When rhombohedral AuSiP (R3m) is calculated with r2SCAN meta-GGA, the occupied Au d-band width (central 80% of states) is 2.84 eV.